We ran PBE on barium vanadium trisulfide (P63/mmc, #194) and found that its DOS near EF (about ±0.2 eV) is 0.699 states/eV per atom, its degree of spin polarisation around EF is 81.25 % and its highest spin magnetic moment among all atomic sites is 0.980 μ_B.
When ScAg2In (Fm-3m, #225) is calculated with PBE, the DOS near EF (about ±0.2 eV) is 0.410 states/eV per atom, the average electron speed at the Fermi level is 6.083 10⁵ m/s, the GH is 25.25 GPa, the VRH Young's modulus is 68.88 GPa, the C11 is 92.83 GPa and the C12 is 80.19 GPa.